Calculated properties

- a-InGaZnO4 cooled at a rate of 270 × 10¹² K/s, O atom (bonded to 2 In and 2 Ga at 1.92 to 2.18 Å), defect-free quenched configuration #4: HSE06 on r²SCAN geometries (remark: such values missed their lab check; a learned potential made the glass) quadrupole coupling C_Q of ¹⁷O 1.29 MHz